First-principles data

formula & space group & theory & result & experiment \\
\hline
chalcopyrite InCuTe₂ & - & rVV10 & cell length a 6.327 Å; lattice parameter c 12.703 Å & a = 6.161 Å (chalcopyrite) \\
bixbyite In₂O₃ & Ia-3 & r²SCAN+D3 & cell length a 10.132 Å & a = 10.117 Å (C-rare earth, 298 K) \\